At the a fit to the RPA's screening (on r2SCAN's bands) level, MgHgSi2As4 [I-4, No. 82] shows an inverse range of the screening of 1.18 Å⁻¹.

At the a fit to the RPA's screening (on r2SCAN's bands) level, CaB2C6 [Amm2, No. 38] shows an inverse range of the screening of 1.25 Å⁻¹.

According to a fit to the RPA's screening (on r2SCAN's bands), chalcopyrite LiGaTe2 [I-42d, No. 122] has an inverse range of the screening of 1.11 Å⁻¹.

At the a fit to the RPA's screening (on r2SCAN's bands) level, lithium niobite (LiNbO2) shows an inverse range of the screening of 1.43 Å⁻¹.